Computed values

Compound; Symmetry; Functional; Remark; Result; lab value
Sc4TiN4P; Cm; DFT (PBEsol); -; density of states within about 0.2 eV of the Fermi level 0.203 states/eV per atom; -
CsCl-type thallous chloride; -; DFT (PBE); without LO-TO splitting; highest zone-center phonon frequency 27 cm⁻¹; zone-centre TO phonon 63.7 cm⁻¹ (table mostly at 300 K)